- BePO3F (space group P1): DFT (r2SCAN) density 1.77 g/cm³, energy above competing phases 42 meV/atom, cohesive energy 5.48 eV/atom
- GaCl3 (space group C2/m, No. 12): r2SCAN+D4 density 2.51 g/cm³, energy above competing phases -154 meV/atom [measured: GaCl3 (phase not stated): density 2.47 g/cm³ (solid)]
- Be15Ni2Hf2 (space group R-3m, No. 166): DFT (r2SCAN) density 5.61 g/cm³, cohesive energy 4.46 eV/atom, states at Fermi level 0.28 per eV per atom
- CoSbS (space group P213, No. 198), NM calculation: DFT (r2SCAN) density 7.12 g/cm³, cohesive energy 3.76 eV/atom [measured: CoSbS (ullmannite type, high-pressure modification, P213): density 7.08 g/cm³ (298 K, X-ray density)]